* Ni2MnSe3 (#11): r2SCAN+rVV10 largest local moment 3.67 μB, saturation magnetization 0.00 T, absolute value of the spin polarization at EF 0.00 %, energy gain of the FM state over the most stable alternative spin configuration -6 meV per magnetic atom
* HfCoSi (#62): r2SCAN meta-GGA largest local moment 0.80 μB, saturation magnetization 0.22 T, absolute value of the spin polarization at EF 16 %, energy gain of the FM state over the most stable alternative spin configuration 17 meV per magnetic atom